DFT results

P6/mmm HfB2(10-11) on Fm-3m MgO(100) | r²SCAN+rVV10 | shortest distance across 2.28 Å | interface dipole 1.81 eV